DFT results

We ran r²SCAN ΔSCF on r²SCAN+rVV10 geometries on an S atom (in SH; bonded to H, and to 2 Zn of the surface) of reacted H2S (split into SH (on Zn) and H (on O)) on bare amorphous InGaZnO4 (coverage 0.86 per nm²) (remark: not checked against measurements; one small patch, and a learned potential made the glass; other products may be lower) and found that its XPS chemical shift of S 2p3/2 vs. S bonded to 2 H in H₂S(g) is -1.57 eV, its initial-state component of the S 2p3/2 binding energy shift with respect to S coordinated by 2 H atoms in gaseous H₂S is 0.83 eV and its final-state contribution to the S 2p3/2 core-level shift relative to S bonded to 2 H in gas-phase H₂S is -2.40 eV.